According to r2SCAN on HSE06 geometries, a complex of a substitutional Be impurity at the Al site and a substitutional Be impurity at the Al site in AlN (aluminum nitride) (charge -1, spin 1/2, about Cs symmetry, nucleus: Al with 4 N at 1.87 to 1.91 Å, 1.88 Å from the atom with the most spin, mean of 2 alike) has an aluminum-27 nuclear quadrupole coupling eQV_zz/h of 4.27 MHz and a net spin within the atom's Voronoi cell of -0.001 electrons.